Computed values

Within vdW-DF3-opt2, Si substituting for Ga (site 2 of 4) in In4Ga4SeTe7 (Pm) (1 in 8) (remark: doubtful: it includes the strain energy of another functional's geometry) is found to have a ΔE$_{sub}$ of 1.41 eV.